{"formula": "luzonite Ga3AlAs4", "sg": "P-43m", "case": "Ta on Al's site, an ordered alloy", "xc": "DD-RSH-CAM", "remark": "spin-orbit coupling matters here, and is left out; less sure for a partly filled d or f shell", "transition level above valence band (+1/0) [eV]": 0.69, "transition level below conduction band (+1/0) [eV]": 1.20}
{"formula": "Si dangling bond back-bonded to two Si and one O near the HfO2/Si(001) interface", "case": "0.4 Å into the Si from interface 1, the upper (001) face of Si against HfO2, total charge -1, reaction: Si-H → H in one of that atom's back bonds", "xc": "r2SCAN", "remark": "one path at one site in one model; a carrier stays in the bands, so the reacting atoms have another charge; the same calculation in HSE06 missed its lab check", "forward barrier [eV]": 1.85, "reverse barrier [eV]": 0.05, "reaction energy (final less initial state) [eV]": 1.80}
{"formula": "Pt(111) clean surface", "case": "reaction WCl4* → WCl3* + Cl* (further dissociation; following WCl5 → WCl4* + Cl*; the grafted W is bonded to three Pt of the surface), surface supercell of 1.07 nm²", "xc": "r2SCAN+rVV10", "remark": "not checked against measurements; its electronic state is in doubt", "activation barrier [eV]": 0.14, "reverse barrier [eV]": 0.21}
{"formula": "the gas-phase protolysis B(CH3)3 + CH3C(O)OH → B(CH3)2(OC(CH3)(O)) + CH4", "xc": "ωB97M-V//ωB97X-D3(BJ)", "Eckart tunneling factor at the highest transition state (100 °C)": 2.7, "Eckart tunneling factor at the highest transition state (200 °C)": 1.8, "Eckart tunneling factor at the highest transition state (300 °C)": 1.5, "Eckart tunneling factor at the highest transition state (400 °C)": 1.3}